Computed values

## CdAlAsSe (R3m, #160), (11-20) surface plane, thickness t = 8.2 Å
DFT-PBEsol results
conduction band minimum below the vacuum level: 3.96 eV